Q: What does MS2 give for ZrNb2V3Ir2 (space group C2) (remark: doubtful: it includes the strain energy of another functional's geometry)?
A: The mixing enthalpy with respect to P$\bar{4}$m2 ZrNb$_{5}$Ir$_{2}$ and P$\bar{4}$m2 ZrV$_{5}$Ir$_{2}$ is 21.52 meV atom⁻¹.